First-principles data

GeO2 (Ama2) was studied in r2SCAN, where its mean electron effective mass equals 0.50 electron masses. Within r2SCAN+rVV10, 1T-SnSeS is found to have a mean electron effective mass of 0.40 electron masses. GaIn3K2Br6 (No. 12) was studied in r2SCAN+rVV10, where its mean electron effective mass equals 0.44 electron masses. MgCu2O4 (No. 88) was studied in r2SCAN, where its mean electron effective mass equals 1.90 electron masses. Within r2SCAN+U+rVV10, Cr2NaRb3Cl9 (No. 164) is found to have a mean electron effective mass of 0.88 electron masses. Within r2SCAN, sodium niobate (NaNbO3) (No. 33) is found to have a mean electron effective mass of 0.71 electron masses. C11H9ClCuN9 (No. 11) was studied in r2SCAN+rVV10, where its mean electron effective mass equals 6.00 electron masses. Cu2Cs3I5 (No. 62) was studied in r2SCAN+rVV10, where its mean electron effective mass equals 0.34 electron masses. TmFeO3 (P63cm) was studied in r2SCAN+U, where its mean electron effective mass equals 6.60 electron masses. Within r2SCAN+rVV10, U2TlRb3Te6 (No. 12) is found to have a mean electron effective mass of 39.00 electron masses. Pb2RbP5O15 (No. 7) was studied in r2SCAN, where its mean electron effective mass equals 1.20 electron masses. Pu2UNa2S6 (No. 12) was studied in r2SCAN+rVV10, where its mean electron effective mass equals 8.20 electron masses. AuRb2Br (No. 63) was studied in r2SCAN+rVV10, where its mean electron effective mass equals 0.58 electron masses. CaRu(PO4)2 (C2/m) was studied in r2SCAN, where its mean electron effective mass equals 14.00 electron masses. CrIn2F5 (No. 2) was studied in r2SCAN+U, where its mean electron effective mass equals 1.70 electron masses. Sr2MgWO6 (I4/m) was studied in r2SCAN, where its mean electron effective mass equals 1.30 electron masses. Within r2SCAN, PuPa2SrO8 (No. 119) is found to have a mean electron effective mass of 5.80 electron masses. C13H14N2O (No. 2) was studied in r2SCAN+rVV10, where its mean electron effective mass equals 3.50 electron masses. Within r2SCAN, Be2Ge2As3P (No. 5) is found to have a mean electron effective mass of 0.38 electron masses. Within r2SCAN+rVV10, CdCeBa2S5 (No. 36) is found to have a mean electron effective mass of 42.00 electron masses. C22H14N4O4 (No. 2) was studied in r2SCAN+rVV10, where its mean electron effective mass equals 4.30 electron masses. Within r2SCAN+U, γ-NiB4O7 is found to have a mean electron effective mass of 3.20 electron masses. Within r2SCAN+rVV10, Sb2TeS2 (No. 160) is found to have a mean electron effective mass of 0.50 electron masses. Within r2SCAN+rVV10, CuPSe4 (C2/c) is found to have a mean electron effective mass of 0.87 electron masses. Within r2SCAN+rVV10, C10H8F3NO (No. 2) is found to have a mean electron effective mass of 3.60 electron masses. Within r2SCAN+U+rVV10, MoLiKCl6 (No. 9) is found to have a mean electron effective mass of 47.00 electron masses. Within r2SCAN+rVV10, ZnRbIBr2 (No. 11) is found to have a mean electron effective mass of 0.40 electron masses. Within r2SCAN+U+rVV10, Mn2BiKCl8 (No. 2) is found to have a mean electron effective mass of 2.30 electron masses. RuRb2O2F4 (No. 12) was studied in r2SCAN, where its mean electron effective mass equals 10.00 electron masses. Within r2SCAN+U+rVV10, Fe2CuCsBr8 (No. 12) is found to have a mean electron effective mass of 3.80 electron masses. Within r2SCAN+rVV10, C18H14O (No. 2) is found to have a mean electron effective mass of 10.00 electron masses. Within r2SCAN, Ga3In14Pt2O8F15 (No. 148) is found to have a mean electron effective mass of 0.58 electron masses.